Crystal  Space group  Case  Functional  Result  expt.
(11-20) SnPb2S2Se surface  P3m1  8.5 Å film  WC  electron affinity 3.34 eV  -
(11-20) ferroelectric NbLiO3 surface  R3c  5.2 Å film  PBE  calculated band gap 3.55 eV  bulk NbLiO3 (trigonal, R3c): band gap = 4.2 eV (single crystal)
Ru2PtNi2Al5  P4/mmm  -  r²SCAN  volume 12.9 Å³ per atom  -
chalcopyrite GaAgS2  I-42d  Va_Ga⁰ defect, 32-atom cell  PBEsol+D3(BJ)  calculated widest gap near the Fermi level 1.150 eV; calculated gap between filled and empty levels 0.000 eV  undoped GaAgS2 (I-42d): band gap = 2.62 eV (298 K)
(100) t-ZrO2 surface  -  7.2 Å film  LDA  ionization potential 6.20 eV  -
GaAl4N5  R3m  -  B3LYP  calculated widest gap near the Fermi level 4.811 eV; calculated gap between filled and empty levels 4.811 eV  -
Al2Ga4As5Sb  P3m1  As_i⁰ defect, 36-atom cell, from the pure elements  PET-OMat-S (machine-learned potential)  formation energy 2.02 eV  -
(010) CrB-type ZrSi surface  -  14.8 Å film  LDA  calculated band gap 0.00 eV  bulk ZrSi (phase not stated): band gap = 0 eV (metallic, no gap)